Computed values

low-density a-InGaZnO₄ (ρ = 4.75 g/cm³), O atom (bonded to 3 In at 2.06 to 2.10 Å), sample 1, generated by quenching, no defect introduced by DFT-r2SCAN (remark: such values missed their lab check; a learned potential made the glass) -> quadrupole coupling C_Q of ¹⁷O 3.86 MHz, field-gradient asymmetry η 0.88